ωB97M-V/C-PCM//B3LYP-D4 predicts that Si–N bond cleavage in Si(NH2)2(OH)-NHSiH3 (silicon nitride cluster model) via acid hydrolysis with aqueous H3O⁺ (1 further explicit water, etchant at 1 mol/L, associative path) (remark: this method missed its lab check; the change with temperature is unreliable; probably overstates the barrier, as another protonated group would leave first; with so few waters the barrier may be far off; ωB97M-V's Si-N barriers are far below those from measured etch rates) has a log10 of the per-bond transition state theory rate in s⁻¹ at 80 °C in 1 M etchant of -2.7 and a log10 of the per-bond transition state theory rate in s⁻¹ at 160 °C in 1 M etchant of -0.2.
r2SCAN-D4/SMD//B3LYP-D4 predicts that In–N bond cleavage in In(OH)F(H2O)-NHIn(OH)2(H2O) (a cluster model of InN) by F⁻ in aqueous solution (3 further explicit waters, etchant at 1 mol/L, a path on which the metal first binds the new group) (remark: this method missed its lab check; the metal has fewer neighbors than in many solids, so may react far more easily than its film; the metal may hold too few waters; ωB97M-V's barriers on metals are below measured ones; forms with a further bridge, which can be much lower, were left out) has a log10 of the per-bond transition state theory rate in s⁻¹ at 25 °C in 1 M etchant of 1.0.
r2SCAN-D4/SMD//B3LYP-D4 predicts that the aqueous etch step in which HF and H3O⁺ together break the Si-O bond of the Ti-silicate cluster Si(OH)3-OTi(OH)3 (3 further explicit waters, etchant at 1 mol/L, its parts already together, associative path) (remark: this method missed its lab check; the change with temperature is unreliable; the metal has fewer neighbors than in many solids, so may react far more easily than its film; the metal may hold too few waters; forms with a further bridge, which can be much lower, were left out) has a log10 k (Eyring, per bond, k in s⁻¹, 80 °C, 1 M preassociated etchant) of 7.8.
r2SCAN-D4/SMD//B3LYP-D4 predicts that the aqueous cleavage of the Si-O bond of Si(CH3)2(OH)-OSi(OH)3 (a cluster model of a low-k organosilicate) by water (helped by NH3) (3 further explicit waters, etchant at 1 mol/L, associative path) (remark: this method missed its lab check; the change with temperature is unreliable) has a log10 of the per-bond transition state theory rate in s⁻¹ at 80 °C in 1 M etchant of -1.1.